Computed values

compound	system	theory	remark	result
α-quartz SiO2(0001) with 9.7 geminal silanols per nm²	etch step (*O)SiF3 + H2(g) → *OH + SiHF3(g) (H2 breaking the last Si-O back bond; once the site has reacted with 1 HF), 1.44 nm² cell	HSE06-D3(BJ)//r2SCAN+rVV10	not checked against measurements	reactant adsorption energy (negative if bound) -0.10 eV; ΣE(isolated products) − ΣE(isolated reactants) 0.93 eV; energy of the adsorbed products relative to the separated reactants 0.53 eV; energy required to desorb the volatile reaction product 0.40 eV
gas-phase reaction Pt(CH3)2(cod) → Pt(cyclo[CH2CH2CHCHCH2CHCHCH])(CH3) + CH4	cod: 1,5-cyclooctadiene	ωB97M-V//PBE0-D3(BJ)	not checked against measurements	molar reaction enthalpy at 298 K 106.9 kJ/mol
elementary step cyclo[C(C(CH)(CH3))CHCHC(CH2)CHCH]* -> cyclo[C(C(C)(CH3))CHCHC(CH2)CHCH]* + H* on the Ru(10-11) surface	-	r2SCAN+rVV10//rev-vdW-DF2	not checked against measurements	ΔE_rxn (species adsorbed separately) -0.40 eV
clean TiN(100)	reaction Mo(PhEt)2 → C16H19Mo* + H* (by C-H scission, on the surface's metal atoms; Mo(PhEt)2 = bis(ethylbenzene)molybdenum) at a full inhibitor layer of butanethiol (bound by BuSH → C4H9S* + ½ H2; 5.6 per nm²), less one molecule per cell,, 1.78 nm² cell	optB88-vdW//r2SCAN+rVV10	not checked against measurements; a structure isn't fully relaxed; from a constrained structure, not a true saddle; the reference layer relaxed to a lower form	ΔE‡ relative to the separated reactants 2.57 eV; ΔE‡ shift of the TS level by the inhibitor (inhibited − uninhibited, best site on each) 2.68 eV
the aqueous cleavage of the Si-O bond of Si(OH)F2-OH by OH⁻	3 further explicit waters, etchant at 1 mol/L, associative path	DLPNO-CCSD(T)/CBS//B3LYP-D4 plus ωB97M-V/SMD solvation	this method missed its lab check	G(reactant complex) − G(separated reactants) at 25 °C -35.0 kJ/mol; free energy of TS1 (Si–O formation with H transfer) relative to the isolated reactants at 25 °C 24.5 kJ/mol; ΔG(INT) vs. separated reactants (adduct, 25 °C) -54.6 kJ/mol; ΔG‡ of TS2 (Si–O scission with 2 H transfers, 25 °C) measured from the separated reactants 23.4 kJ/mol; relative free energy of the product complex (PC) at 25 °C, with the sum of the isolated reactants set to zero -54.5 kJ/mol
gaseous Ir(iPr-amd)	name: (N,N'-diisopropylacetamidinato)iridium	binary-encounter-Bethe (BEB) theory on Hartree-Fock orbitals with an ωB97M-V threshold	not checked against measurements; Hartree-Fock's electronic state may differ from DFT's	total EI cross section (8 eV) 0.899 Å²; total EI cross section (10 eV) 2.28 Å²; total EI cross section (12 eV) 3.86 Å²; total EI cross section (15 eV) 6.93 Å²; total EI cross section (20 eV) 13.6 Å²; total EI cross section (30 eV) 23.4 Å²
a-Ta2O5 (4.7 OH/nm²)	reaction SiMe3(NMe2) → SiC5H15N(H)* (in which the surface's O-H bond parts, with what it took from the surface in brackets; SiMe3(NMe2) = (dimethylamino)trimethylsilane), 1.27 nm² cell, gas at 10 Pa	transition-state theory on HSE06-D3(BJ)//r2SCAN+rVV10	r2SCAN+rVV10 missed its lab check on sticking probabilities; no saddle was found; one patch of a glass that a learned potential made; the product can fall back, so it assumes a further step that takes 1 s; the slab has a lower form	log10 of the site-normalized net reaction rate in s⁻¹ at 150 °C, with competing channels neglected 2.7; log10 of the site-normalized net reaction rate in s⁻¹ at 250 °C, with competing channels neglected -0.6; log10 of the site-normalized net reaction rate in s⁻¹ at 350 °C, with competing channels neglected -2.8; log10 of the site-normalized net reaction rate in s⁻¹ at 450 °C, with competing channels neglected -4.4
amorphous indium-gallium oxide (1:5 In:Ga)	Ga atom (bonded to 4 O; to 5 O without the defect; 2.13 Å from the defect) at an O vacancy (charge 0; the missing O was bonded to 3 Ga; nearest metals Ga at 1.5 Å, Ga at 1.8 Å, Ga at 2.1 Å, Ga at 3.2 Å and Ga at 3.5 Å)	LAK on r2SCAN geometries	such values missed their lab check; a learned potential made the glass	⁷¹Ga quadrupole coupling C_Q (eQV_zz/h) -20.1 MHz